Calculated properties

DFT-r2SCAN run on Cl diffusing along the Cu(111)/TiN(111) CSL interface (N termination), lattices matched 4:3 by surface cells, in-plane rotation 30°, TiN lattice strained to fit by -2.4% and -2.4% (remark: this method missed its lab check; an idealized interface) finished: migration barrier of the pair of substitutional Cl and a vacancy on Cu sites (along [-101]) = 0.70 eV, migration barrier of the pair of substitutional Cl and a vacancy on Cu sites (along [1-21]) = 0.70 eV